First-principles data

VASP (PBEsol with hybrid band edges) run on MgTe–45% ZnTe solid solution with 10^15.4 cm⁻³ Li doping, grown at 600 °C (anion share 1) finished: log₁₀ of the free-hole density nh in cm⁻³ = 15.30, log10 of the compensating charge concentration in cm⁻³ = 14.32, μ − μ_sat = -0.806 eV
LDA run on Ba3AlSnF5 (space group R3m, #160) finished: mass density = 5.22 g/cm³
r²SCAN run on La2CeO5 (space group R-3m, #166) finished: enthalpy of formation = -3.7 eV atom⁻¹
r²SCAN run on Ag2InAlTe4 (space group I-4, #82) finished: mass density = 5.56 g/cm³, energy relative to competing phases = 0 meV/atom, E_coh = 3.01 eV atom⁻¹